Calculated properties

WC predicts that TaWZr2C4 (space group No. 166) has an electronic DOS in a window of about ±0.2 eV centered on the Fermi energy of 0.305 states/eV per atom. PBEsol+U predicts that BeCd2Te2Se (space group No. 8) has a calculated minimum direct energy gap of 0.745 eV. MS-B86bl gives Li2MoF6 (space group No. 149) a net magnetization of 0.22 μB per atom. r2SCAN+D3(BJ) gives La2In2SeS5 (space group Cm) a hole effective mass (harmonic mean over directions) of 0.869 mₑ. TM predicts that GaAlBAs2P (space group No. 1) (P1 ordering, 50% unlike pairs) (remark: doubtful: it includes the strain energy of another functional's geometry) has an energy relative to the C2 ordering of -0.604 meV atom⁻¹. AM05 gives Ni2CuAl5 (space group No. 44) (remark: doubtful: it includes the strain energy of another functional's geometry) a heat of formation of -0.27 eV/atom. r2SCAN+rVV10 gives C2Cl16Si6 (space group No. 2) a calculated minimum direct energy gap of 5.027 eV. LDA (VWN) predicts that Ba2Ca2Sb2Se (space group No. 139) has a hole effective mass (harmonic mean over directions) of 0.403 mₑ. DFT (r2SCAN) predicts that In5BN5P (space group Cm) has a V/N of 15.4 Å³ per atom. DFT-PBEsol gives Y2ZnSnN4 (space group Pm) a Voigt–Reuss–Hill shear modulus of 32.75 GPa, a polycrystalline Young's modulus (Hill) of 88.67 GPa, a Poisson's ratio (Hill) of 0.354, a longitudinal wave velocity of the polycrystalline aggregate of 5.088 km/s, a vt (polycrystal) of 2.421 km/s and a θD from elastic constants of 325.0 K. r2SCAN+D3(BJ) predicts that Ti2Sn3S4Se6 (space group P3m1) has a V/N of 23.4 Å³ per atom. DFT-PBEsol gives MgAuAg (space group No. 107) a ρ of 10.57 g/cm³, an average nearest-neighbour interatomic distance of 2.810 Å, an a of 3.413 Å, a lattice parameter c of 8.879 Å and a mean Mg-site bond distance (CN = 10) of 2.851 Å. DFT-PBEsol predicts that Ba5Al6 (space group No. 187) has a single-crystal elastic constant C33 of 60.74 GPa, a single-crystal elastic constant C44 of 12.78 GPa, a Poisson's ratio (Hill) of 0.250, a longitudinal wave velocity of the polycrystalline aggregate of 3.627 km/s, a vt (polycrystal) of 2.095 km/s and a θD from elastic constants of 220.6 K. DFT-PBEsol gives Sn4S3Te (space group No. 38) (+1.6% isotropic strain within the (100) plane) a V/N of 26.2 Å³ per atom. SevenNet-0 (machine-learned potential) predicts that FeRuZn6 (space group No. 63) (sheared by +0.75% between the [010] and [001] axes) has a strain energy per atom of 0.065 meV atom⁻¹ and a shear stress τ of 0.206 GPa. DFT (r2SCAN) gives Sc3TaCo4 (space group No. 123) a heat of formation of -0.21 eV/atom.